At the HSE level, MgGaTlSe2Te2 (C2, no. 5) shows a distance from gallium to the closest atom in its first coordination shell of 2.437 Å and a distance from gallium to the furthest atom in its first coordination sphere of 2.633 Å.
At the r²SCAN level, MgGaAlSeSTe2 (P1, no. 1) ((010) biaxial strain, ε_∥ = +1.5%, ε_⊥ = 0) (remark: doubtful: two programs disagree under PBEsol) shows a distance from gallium to the closest atom in its first coordination shell of 2.338 Å.
At the HSE level, AgGaSeTe (Cc, no. 9) shows a distance from gallium to the closest atom in its first coordination shell of 2.442 Å and a distance from gallium to the furthest atom in its first coordination sphere of 2.630 Å.
According to HSE, In3GaSeS3 (Pm, no. 6) has a distance from gallium to the closest atom in its first coordination shell of 2.330 Å and a distance from gallium to the furthest atom in its first coordination sphere of 2.675 Å.